Computed values

According to vdW-DF3-opt1, WBa3O6 (space group R-3) has a V/N of 18.2 Å^3/atom. According to DFT (r2SCAN), MnCrIn2O6 (space group P1) has a maximum local spin moment of 3.501 μB. According to DFT (r2SCAN), the (100) face of SnGaBa2As (space group P2_1/m) (7.5 Å thick layer) has an E_vac − E_F of 2.91 eV. According to TM, a neutral hafnium-site vacancy (VHf) (site 2 of 3) in ZrHf3S4Se4 (space group P2/m) (24-atom supercell, elemental reference states) (remark: doubtful: it includes the strain energy of another functional's geometry) has an energy of formation of 6.61 eV. According to r2SCAN+D3(BJ), Hf2Se3 (space group P2_1/m) has a formation energy per atom of -1.45 eV atom⁻¹. According to DFT-PBEsol, a substitutional nickel impurity at the aluminum site (NiAl) in C38-type AlMnGe (1-in-8 replacement) has a substitution energy of 0.30 eV. At the DFT-PBEsol level, a substitutional silver impurity at the palladium site (AgPd) (site 2 of 3) in Pd5Ir (space group P-6m2) (1-in-45 replacement) shows a substitution energy of -0.03 eV. At the DFT-PBEsol level, Hf substituting for Ba (next to 2 Ag and 10 Ga) in Ba2AgGa3 (space group Fmmm) (1 in 8) shows a DOS near E_F (about ±0.4 eV) of 0.520 states/eV per atom.